DFT results

- C at the Se position paired with a vacancy of Se across the layer in a free-standing 2H-WSe₂ monolayer: rev-vdW-DF2 (remark: not checked against measurements) association energy (neutral pair from neutral constituents, positive means attraction) 1.10 eV
- free-standing 2H-MoS₂ monolayer with O replacing one S atom and a neighbouring S atom missing from the same plane: r2SCAN+rVV10 (remark: not checked against measurements) association energy (neutral pair from neutral constituents, positive means attraction) 0.03 eV